Computed values

ZnSiCS [R3m], sheet, 5 layers by PBE+D3(BJ) (remark: doubtful) → work function φ 3.79 eV
W2Mo2Se7Te [Cm], neutral Mo-on-Se antisite (site 1 of 7), 24-atom cell by r2SCAN+rVV10 → average outward displacement of the defect's nearest neighbors -0.072 Å, maximum host-atom displacement 0.180 Å
m-ZrO₂, neutral Zr vacancy (V_Zr), 24-atom cell by DFT-PBE → average outward displacement of the defect's nearest neighbors 0.184 Å, maximum host-atom displacement 0.353 Å
SnZrTe₄ [P3̄m1] by DFT (LDA) → density of states within about 0.4 eV of the Fermi energy 0.427 states/eV per atom
CuTh₂ (101) surface [I4/mcm], 6.7 Å film by PET-MAD-S 1.6 (machine-learned potential) → surface energy σ 1.31 J/m^2
orthorhombic NbKO₃ by DFT-PBEsol (remark: doubtful: it relaxed to a cell whose proportions differ from the given one's by over 8%) → calculated largest E_g near the Fermi energy 1.917 eV, calculated occupied-unoccupied gap 1.917 eV
Nb₂AsP [Imm2], Si at the As position (Si_As), 1 in 9 by DFT-PBE → ΔE_sub 0.76 eV
MoWSi₄ (010) surface [Cmmm], 3.9 Å film by DFT-PBE → surface energy σ 2.33 J/m^2